alpha-NbO2 (space group I41/a) by G₀W₀@r2SCAN, before the exciton -> calculated band gap by G0W0, before the exciton 1.25 eV
rhombohedral Ca2Mg3CdNiS7 (space group R3m) by r2SCAN meta-GGA -> gain of a spin spiral over the lowest collinear order 2.2 meV per magnetic atom, twist of the spin spiral 236 ° per nm, period of the spin spiral 15 Å, angle from collinear of the spiral's nearest spins that turn 89 °
monoclinic SrCa3Ti3VN8 (space group P21/m) by r2SCAN meta-GGA -> bulk modulus 131 GPa
monoclinic SrFeSi2O6 (space group C2/c) by r2SCAN+U -> formation energy -2.92 eV per atom